## BiCdSbTe (R3m)
hybrid DFT (HSE06) results
mean electron mass: 0.21 electron masses

## GdNbO4 (P2/c)
DFT (PBEsol) results
lowest optical phonon at the zone centre (negative if imaginary): 113.2 cm⁻¹

## Sc2HgSeTe3 (P1)
PET-OMat-S (machine-learned potential) results
bulk modulus: 16 GPa

## Sn13C (I-4m2)
hybrid DFT (HSE06) results
volume: 32.0 Å³ per atom

## MnFeCo2Ni8 (Fmm2)
MACE-MPA-0 (machine-learned potential) results
transverse speed of sound in a polycrystal: 3.370 km/s
elastic Debye temperature: 500.3 K

## A15 Mo3Sn (Pm-3n)
DFT (r2SCAN) results
energy of formation: 0.06 eV per atom

## Mo2W3Nb4 (P-3m1)
TM results
density of states within about 0.2 eV of the Fermi level: 0.538 states/eV per atom

## Li3AgCl4 (I-42m)
MACE-MPA-0 (machine-learned potential) results
remark: without LO-TO splitting
top optical phonon: 335 cm⁻¹